Simulation summary

## interstitial H near the interface of amorphous Al2O3 on amorphous SiO2, 4.7 Å into the amorphous SiO2 from interface 1, bonded to 1 O at charge +1, bonded to 1 Si at charge -1
HSE06 results
remark: one site in one model; shallow levels aren't counted; includes a wider rearrangement of the stack
stable charge with the Fermi level at the VBM of amorphous Al2O3: 1 e
stable charge with the Fermi level at the CBM of amorphous Al2O3: -1 e